Calculated properties

| Formula | Space group | Case | Method | Remark | Result |
|---|---|---|---|---|---|
| amorphous In-Ga-Zn oxide (In:Ga:Zn = 3:2:1) | - | O atom (bonded to 2 In, 1 Ga and 1 Zn; to 3 In and 1 Zn without the defect; 3.40 Å from the defect) at an O vacancy holding two H (charge +2; as one H on metal and a hydroxyl; the missing O was bonded to 3 In and 1 Ga; nearest metals In at 2.1 Å, In at 2.2 Å, Ga at 2.4 Å, In at 2.4 Å and Ga at 3.7 Å) | HSE06 on r2SCAN geometries | such values missed their lab check; a learned potential made the glass | quadrupole coupling C_Q of ¹⁷O 1.75 MHz |
| Al0.67Sc0.33N in the sodium chloride structure with Si occupying 2.08% of the cation positions and C occupying 2.08% of the anion positions | - | fully relaxed, single Al31Sc16SiCN47 SQS | HSE06 on r2SCAN+rVV10 geometries | not checked against measurements | highest filled level relative to the wurtzite phase's (aligned at the anions) 0.47 eV; lowest empty level relative to the wurtzite phase's (aligned at the anions) -0.77 eV |
| Si(111):H (1 H per top Si) | - | etch step (*Si)2SiI2 → the surface without it + SiI2(g) (SiI2 leaving; once the site has reacted with 1 HI), A_cell = 1.15 nm² | r2SCAN+rVV10 | this method missed its lab check on desorption | reaction energy (to the separated products) 2.90 eV |
| amorphous indium gallium oxide with an atomic In:Ga ratio of 1:5 | - | O atom (neighbours Ga at 1.88 Å (which has 4 O), Ga at 1.92 Å (5 O), Ga at 1.92 Å (5 O)), undefected host, quenched structure no. 4, broadening width 1 eV, energies corrected to reproduce the experimental peak in ZnO | r2SCAN with half a core hole | such values missed their lab check; a learned potential made the glass | onset of the O K-edge absorption (where the cross-section reaches 0.25 Mb) 533.01 eV; centroid of the O K-edge absorption (over 528 to 548 eV) 539.48 eV; peak energy of the O K-edge absorption (1st of 3 peaks) 534.9 eV; peak energy of the O K-edge absorption (2nd of 3 peaks) 538.1 eV; peak energy of the O K-edge absorption (3rd of 3 peaks) 541.2 eV |
| monoclinic ZrO2 | P21/c, No. 14 | Y substituting for Zr complexed with Nb substituting for Zr (Y_{Zr}–Nb_{Zr}), charge +1, spin 1/2, about C1 symmetry, nucleus: O with 2 Zr at 2.17 to 2.19 Å and 1 Y at 2.36 Å, with the most spin | DD-PBE0 on HSE06 geometries | - | isotropic ¹⁷O hyperfine coupling a -39.2 MHz; axial ¹⁷O hyperfine coupling b (A∥ = a + 2b) -118 MHz; quadrupole coupling eQVzz/h of ¹⁷O -14.3 MHz; net spin on the atom (in its Voronoi cell) 0.799 electrons |
| B–O bond cleavage in B(OH)2-OSi(OH)3 (a borosilicate glass cluster model) by HF in aqueous solution | - | no additional explicit H2O molecules, 1 mol/L etchant, associative route | DLPNO-CCSD(T)/CBS//B3LYP-D4 plus ωB97M-V/SMD solvation | this method missed its lab check; in ωB97M-V/SMD it lies below a neighboring minimum, so is no barrier from that side | Gibbs energy of the first transition state relative to the separated reactants (B-F forms and H transfer, 25 °C) 77.8 kJ/mol |
| amorphous indium gallium oxide with an atomic In:Ga ratio of 2:1 | - | In atom (neighbours O at 2.06, 2.06, 2.07 and 2.17 Å; nearest metal Ga at 3.15 Å; 2.32 Å from the defect) at an O vacancy (charge +2; the missing O was bonded to 2 In and 1 Ga; nearest metals Ga at 2.0 Å, In at 2.3 Å, In at 2.6 Å, Ga at 2.9 Å and Ga at 3.7 Å) | DFT-r2SCAN | such values missed their lab check, which had only other elements; a learned potential made the glass | quadrupole coupling C_Q of ¹¹⁵In 213 MHz; field-gradient asymmetry η 0.33 |
| cubic NiAl | Pm-3m, No. 221 | Be substituting for Al (Be_{Al}), chemical potentials bounded by the elemental phases or spontaneous vacancy formation, competing compounds not considered | optB86b-vdW on r2SCAN geometries | not checked against measurements | solution energy (Ni-rich, Be from bulk Be) -0.55 eV; solution energy (Al-rich, Be from bulk Be) 0.51 eV |
| Br-doped HfS2 (P3̅m1), 2.08% Br_S, 6.2×10²⁰ cm⁻³ | - | layered bulk, neutral dopants in a periodic supercell, undoped r2SCAN+rVV10 lattice parameters, without SOC | r2SCAN on r2SCAN+rVV10 geometries | the same calculation in HSE06 missed its lab check | optical effective mass of the electrons 0.724 m_e; unscreened plasma energy 1.09 eV |
| the gas-phase abstraction Al(C2H5)3 + F → Al(CH3CH)(C2H5)2 + HF | - | - | PW6B95-D3(BJ)//ωB97X-D3(BJ) | - | reaction enthalpy at 298 K -177.1 kJ/mol |
| wurtzite AlN | P63mc | Ti on Al's site next to interstitial H, charge -1, spin 1/2, about Cs symmetry, nucleus: Ti with 1 H at 1.73 Å and 4 N at 1.99 to 2.13 Å, part of the defect and with the most spin | PBEsol on HSE06 geometries | transition-metal guests' couplings missed their lab check; the orbital term is left out, and may be large | axial ⁴⁷Ti hyperfine coupling b (A∥ = a + 2b) -12.0 MHz |
| reaction BF* + H* → HF* + B* on Rh(100) | - | - | rev-vdW-DF2 | this method missed its lab check | activation barrier from the separately adsorbed reactants 2.00 eV |